Calculated properties

CdF₆PbRb₂ (P4/mmm); GGA-PBEsol; average electron effective mass: 0.55 m0
β-Zn2V2O7 (C2/m), on the lattice of Zn2As2O7; GGA-PBE (remark: doubtful); average electron effective mass: 1.87 m0
Al₄As₃In₃P₄ (R3m); r²SCAN+D3(BJ); average electron effective mass: 0.35 m0
wurtzite MgS (P63mc); GGA-PBEsol; average electron effective mass: 0.25 m0